First-principles data

Formula	Symmetry	System	Functional	Remark	Result
bare Ti(0001) surface	-	surface Ti atom (bonded to 9 Ti, and to Cl and W of the adsorbate; 0.1 Å above the adsorbate-free surface's top heavy atom; one of 2 alike) beside the adsorbed product of the step WCl5 → WCl4* + Cl*, surface coverage 0.84 nm⁻²	r²SCAN on r²SCAN+rVV10 geometries	the product may have lower forms	ground-state Bader charge of Ti 0.37 e; Bader charge of Ti with the core hole (hole charge included) -0.28 e
AlP (space group F-43m) doped with 3.8×10²⁰ cm⁻³ Sn occupying 1.56% of the Al sublattice	-	non-SOC calculation, ordered array of neutral impurities, host at its undoped r2SCAN lattice constants	r²SCAN	not checked against measurements	doped-to-undoped band velocity ratio at the Fermi surface, corrected for supercell band folding 0.98; retained spectral weight (unfolded band, Fermi surface) 97 %; Sn-projected weight of the band at EF 4.6 %; site-projected band weight at the Fermi surface (replaced atom, before doping) 0.8 %
carbon	Fd-3m	Sn-Al pair (SnC–AlC), charge 0, spin 1/2, about Cs symmetry, nucleus: C with 4 C at 1.50 to 1.55 Å, 4.33 Å from the atom with the most spin, mean of 2 alike	HSE06	-	¹³C Fermi contact term a 17.3 MHz; dipolar part of the ¹³C hyperfine interaction, (A∥ − A_iso)/2 1.69 MHz; integrated spin magnetization in the atom's Voronoi volume 0.016 electrons; spin-up minus spin-down s occupation in the atom's PAW sphere 0.002 electrons; integrated p spin density inside the atomic PAW sphere 0.007 electrons
monoclinic hafnium(IV) oxide	P2_1/c	vacancy-In pair (VO–InHf), charge-state-specific ground-state geometry	DD-r²SCAN	not checked against measurements	(2+/+) charge transition level above the VBM 0.71 eV; pressure coefficient of the (+2/+1) transition level relative to the valence band maximum -6 meV/GPa; shift per unit pressure of the (+2/+1) trap depth measured from the conduction band edge, EC − ET 14 meV/GPa